With r2SCAN, we obtain for the (111) surface of YTh3 (Pm-3m) (11.5 Å film) a work function Φ of 3.62 eV. Calculations on the (100) face of LaRhSi3 (I4mm) (film 6.4 angstroms in thickness) with PBEsol yield a work function Φ of 3.97 eV.